DFT results

Cd$_{8}$SeS$_{3}$Te$_{4}$ [C2, #5], same cell size and shape as Hg$_{8}$SeS$_{3}$Te$_{4}$ by DFT-PBEsol => effective mass of electrons 0.06 m_0